At the DFT (r2SCAN) level, the (110) facet of NiPtSb4 (#10) (outermost layer 2 Sb, subsurface NiPt) shows a mean tensile surface stress (τ_11 + τ_22)/2 of 0.1 N/m.

At the DFT (r2SCAN) level, the (010) facet of diopside-type CaMgGe2O6 (outermost layer MgO2, subsurface CaO2) shows a mean tensile surface stress (τ_11 + τ_22)/2 of 0.8 N/m.

According to DFT (r2SCAN), the (001) facet of Ba2Pd(AsO4)2 (#12) (outermost layer O, subsurface O and Ba) has a mean tensile surface stress (τ_11 + τ_22)/2 of 0.7 N/m.

According to DFT (r2SCAN), the (100) facet of LaPt2Si2 (#129) (outermost layer LaPt2Si2, subsurface LaPt2Si2) has a mean tensile surface stress (τ_11 + τ_22)/2 of 2.3 N/m.